Fe2GaVO6 (R3, rhombohedral) by HSE06 hybrid DFT => total magnetic moment per atom 0.80 μ_B/atom
Mg3Co2Ru (Fd-3m, cubic) by r2SCAN meta-GGA => K0 85 GPa
stannite Cu2HgSiTe4 by HSE06 with spin-orbit coupling => HSE06 direct–fundamental gap difference including SOC 0.03 eV, spin–orbit lowering of the HSE06 gap Eg 0.23 eV
ZnCrN2 (Pna21, orthorhombic) by r2SCAN meta-GGA => calculated density 5.37 g/cc, cohesion energy 4.05 eV per atom, D(EF) 0.081 per eV per atom
Ni2Pt3 (I4/mmm) by r2SCAN meta-GGA => ΔHf -0.12 eV per atom
CuFe2HfC2O4F12 (C2/c, monoclinic) by r2SCAN+rVV10 => shear modulus μ 26 GPa, elastic modulus 67 GPa
K2Mg2Al2(OH)F11 (P212121, orthorhombic) by HSE06 hybrid DFT => calculated energy gap 7.57 eV
InAlNbTe5 (P21, monoclinic) by r2SCAN+rVV10 => mean atomic volume 33.1 Å³ per atom
eta-trimanganese dinitride by PBEsol+DMFT at 600 K, paramagnetic => largest equal-time local moment along one axis in DMFT 4.29 μ_B, largest long-time local moment (z component, paramagnetic DMFT) 4.20 μ_B, calculated paramagnetic-phase band gap from dynamical mean-field theory 0.0 eV
Ni2SnO4 (Cmmm, orthorhombic) by HSE06 hybrid DFT => mean AM spin splitting at the HSE06 level 0.070 eV
TbMn2Al2C (P4/mmm) by r2SCAN meta-GGA => mean atomic volume 15.2 Å³ per atom
vanadium(IV) telluride (C2/m, monoclinic) by r2SCAN+rVV10 => calculated density 6.55 g/cc, energy above the convex hull of competing phases 99 meV/atom, cohesion energy 3.76 eV per atom, D(EF) 0.47 per eV per atom